Calculated properties

Task: estimate the HSE06 hybrid DFT result for Nb5Se4 (I4/m) (+2.25% shear strain between [001] and [100]).
Answer: density of states within about 0.2 eV of the Fermi level 0.404 states/eV per atom

Q: What does r2SCAN meta-GGA give for Sr2In6Si (P-3m1)?
A: The density of states within about 0.2 eV of the Fermi level is 0.416 states/eV per atom.

Task: estimate the AM05 result for WLa2 (#139).
Answer: density of states within about 0.2 eV of the Fermi level 1.280 states/eV per atom and mean Fermi velocity 3.283 10⁵ m/s

Q: What does GGA-PBEsol give for USn (R-3m) (+1.6% uniaxial strain along [0001])?
A: The density of states within about 0.2 eV of the Fermi level is 2.174 states/eV per atom, the mean Fermi velocity is 2.385 10⁵ m/s, the spin polarisation near the Fermi level is 55.09 %, the largest spin moment on one atom is 1.774 μB, the energy relative to the unstrained cell is 3.304 meV/atom and the uniaxial stress, positive in tension is 2.923 GPa.

Q: What does GGA-PBEsol give for NbTi2Sb (#40) (-2.25% biaxial strain in (001), no Poisson relaxation)?
A: The density of states within about 0.2 eV of the Fermi level is 1.281 states/eV per atom, the energy relative to the unstrained cell is 19.76 meV/atom and the mean in-plane stress, positive in tension is -8.118 GPa.

Q: What does vdW-DF3-opt1 give for SrCuSi (P63/mmc)?
A: The density of states within about 0.2 eV of the Fermi level is 0.716 states/eV per atom.

Task: estimate the HSE06 hybrid DFT result for Ag3W5 (#35).
Answer: density of states within about 0.2 eV of the Fermi level 0.452 states/eV per atom

Task: estimate the r2SCAN meta-GGA result for PtFe7 (#65).
Answer: density of states within about 0.2 eV of the Fermi level 0.629 states/eV per atom, spin polarisation near the Fermi level -55.69 % and largest spin moment on one atom 2.874 μB

Q: What does GGA-PBEsol give for CaMnAs (P4/nmm) (at 4.5 GPa)?
A: The density of states within about 0.2 eV of the Fermi level is 0.388 states/eV per atom, the spin polarisation near the Fermi level is 7.71 %, the shear modulus (Hill average) is 55.73 GPa, the Young's modulus (Hill average) is 140.1 GPa, the elastic constant C11 is 170.9 GPa and the elastic constant C12 is 95.47 GPa.

Q: What does r2SCAN+SOC give for FeIrScB2 (#119)?
A: The density of states within about 0.2 eV of the Fermi level is 0.415 states/eV per atom, the largest spin moment on one atom is 2.324 μB and the largest orbital moment on one atom, in size is 0.082 μB.

Task: estimate the GGA-PBEsol result for Al3Fe2RhHf3 (#189).
Answer: density of states within about 0.2 eV of the Fermi level 0.778 states/eV per atom, shear modulus (Hill average) 57.07 GPa, Young's modulus (Hill average) 153.3 GPa, elastic constant C11 234.2 GPa, elastic constant C12 114.8 GPa and elastic constant C13 147.0 GPa

Task: estimate the WC result for Ir6MoNb (#187) ([1-100] axis strained uniaxially by +2.4%) (remark: doubtful: the average over energy may be far from the value at the Fermi level itself, and can even change the other way).
Answer: density of states within about 0.2 eV of the Fermi level 0.499 states/eV per atom

Q: What does DFT-LDA give for BiSc4S3 (#139) ([110] axis strained uniaxially by +1%)?
A: The density of states within about 0.2 eV of the Fermi level is 0.500 states/eV per atom.

Task: estimate the r2SCAN meta-GGA result for ZnMg2Sb2 (#72).
Answer: density of states within about 0.2 eV of the Fermi level 0.120 states/eV per atom

Task: estimate the r2SCAN+rVV10 result for AuLa (#194).
Answer: density of states within about 0.2 eV of the Fermi level 1.023 states/eV per atom and mean Fermi velocity 2.596 10⁵ m/s

Q: What does DFT-LDA give for ZrPdCuIn (F-43m)?
A: The density of states within about 0.2 eV of the Fermi level is 0.377 states/eV per atom and the mean Fermi velocity is 4.664 10⁵ m/s.

Q: What does HSE06 hybrid DFT give for Cr2VTa5 (#139)?
A: The density of states within about 0.2 eV of the Fermi level is 0.890 states/eV per atom.

Q: What does HSE06 hybrid DFT give for ZrPd2In (P4/mmm)?
A: The density of states within about 0.2 eV of the Fermi level is 0.423 states/eV per atom, the mean Fermi velocity is 4.587 10⁵ m/s, the shear modulus (Hill average) is 36.90 GPa, the Young's modulus (Hill average) is 100.4 GPa, the elastic constant C11 is 167.1 GPa and the elastic constant C12 is 117.5 GPa.

Q: What does rev-vdW-DF2 give for SnMoZrS6 (#8) (remark: doubtful)?
A: The density of states within about 0.2 eV of the Fermi level is 0.395 states/eV per atom.

Task: estimate the HSE06 hybrid DFT result for RhTa (#129).
Answer: density of states within about 0.2 eV of the Fermi level 0.611 states/eV per atom

Q: What does rMGGAC give for Au3POSe3 (#8)?
A: The density of states within about 0.2 eV of the Fermi level is 0.024 states/eV per atom.

Q: What does GGA-PBEsol give for AlCuAgPt (#47) (biaxial ε_∥ = -1.6%, (001) plane)?
A: The density of states within about 0.2 eV of the Fermi level is 0.361 states/eV per atom, the mean Fermi velocity is 7.291 10⁵ m/s, the energy relative to the unstrained cell is 5.756 meV/atom and the mean in-plane stress, positive in tension is -4.266 GPa.

Task: estimate the LDA+SOC result for Ni2IrTiGe2 (#99).
Answer: density of states within about 0.2 eV of the Fermi level 1.026 states/eV per atom

Q: What does r2SCAN meta-GGA give for Co4RuSi5 (P4/m)?
A: The density of states within about 0.2 eV of the Fermi level is 0.611 states/eV per atom.